DFT results

Al on Ga's site next to Li on Zn's site in InGaZnO4 [P2/m] (Ga and Zn ordered in rows, charge -1, atom: Li with 5 O at 1.95 to 2.47 Å, part of the defect) was studied in HSE06 ΔSCF on r2SCAN geometries (remark: such values missed their lab check, which had only other elements), where its core-level Li 1s binding-energy shift (relative to Li on Zn's site at charge -1) equals 0.02 eV.

Within ωB97M-V/C-PCM//B3LYP-D4 with no outer waters, the aqueous equilibrium [Co(H2O)6]²⁺ + C2H2N3⁻ ⇌ [Co(C2H2N3)(H2O)5]⁺ + H2O (ligand, in any protonation state: 1,2,3-triazole) (remark: the same calculation in ωB97M-V/SMD missed its lab check) is found to have a log10 of the binding constant at 25 °C of 11.4.

A Zn atom (neighbours O at 1.85, 1.90 and 1.91 Å; nearest metal Zn at 3.04 Å; 2.46 Å from the defect) at an O vacancy (charge +2; the missing O was bonded to 2 In and 2 Zn; nearest metals In at 2.2 Å, Zn at 2.5 Å, Zn at 2.5 Å, In at 2.7 Å and In at 3.2 Å) in amorphous oxide of In and Zn in the atomic ratio 1:3 was studied in LAK ΔSCF on r2SCAN geometries (remark: not checked against measurements; a learned potential made the glass; without the cell's charged background, about 0.2 eV higher per unit of positive charge), where its core-level Zn 2p binding-energy shift (relative to its element's mean in the defect-free film) equals 0.60 eV.

the reaction Nb(CH3)3Cl2(g) + 19/2 SiHCl3(g) → NbSi2(s) + 3 SiCl3CH3(g) + 9/2 SiCl4(g) + 3 H2(g) + 7/2 HCl(g) was studied in optB88-vdW//rev-vdW-DF2 (remark: this method missed its lab check, putting depositions too far uphill), where its electronic reaction energy equals -0.94 eV, its reaction free energy with each gas at 1 bar (200 °C) equals -2.29 eV, its reaction free energy with each gas at 1 bar (300 °C) equals -2.55 eV and its reaction free energy with each gas at 1 bar (400 °C) equals -2.81 eV.

Within RPBE ΔSCF on r2SCAN+rVV10 geometries, a surface O atom (bonded to 3 Mo, and to In of the adsorbate; level with the adsorbate-free surface's top heavy atom) beside intact adsorbed InMe3 on Mo(110)-(2×1) with 0.5 ML of O in threefold hollow sites (at a coverage of 0.89/nm²) (remark: its lab check passed, but had no case like this; at best metastable, as a reacted form is lower) is found to have a core-level O 1s binding energy (from the Fermi level, calibrated to one measured line) of 530.41 eV.

Within scalar-relativistic r2SCAN, the Mg–Cs pair (neutral atoms, isolated) (lowest electronic state located, positive if the negative end points away from Cs) is found to have a dipole moment (3 Å apart) of 7.90 D, a dipole moment (3.25 Å apart) of 1.45 D, a dipole moment (3.5 Å apart) of 2.07 D and a dipole moment (3.75 Å apart) of 2.52 D.

H2S on bare h-La2O3(0001) (molecular adsorbate, areal density 0.83 nm⁻²) was studied in r2SCAN+rVV10 (remark: at best metastable, as a reacted form is lower in r2SCAN+rVV10), where its deformation energy of the surface equals 0.03 eV, its deformation energy of the adsorbate equals 0.01 eV, its interaction energy of the deformed adsorbate and surface equals -0.49 eV, its nonlocal dispersion term of the adsorption energy equals -0.14 eV, its zero-point energy change on adsorption equals 0.06 eV and its highest harmonic wavenumber of the adsorbate equals 2457 cm-1.

Within DFT (r2SCAN), an O atom (bonded to 1 Ga and 2 Zn; 3.83 Å from the defect) at interstitial H (charge -1; as a hydroxyl; nearest metals Zn at 2.4 Å, Zn at 2.4 Å, Zn at 2.6 Å, Zn at 2.7 Å and In at 2.7 Å) in amorphous In-Ga-Zn oxide (In:Ga:Zn = 1:3:6) (remark: not checked against measurements; a learned potential made the glass; it may ionize in a larger cell; metals trap two of the electrons, and in HSE06 such forms are almost never as stable as charge +1; without the cell's charged background, about 0.2 eV higher per unit of positive charge; with the core hole its sign may differ) is found to have an initial-state O 1s binding-energy shift (relative to its element's mean in the defect-free film) of -0.31 eV and an initial-state O 1s binding-energy shift (relative to the same atom without the defect) of 0.04 eV.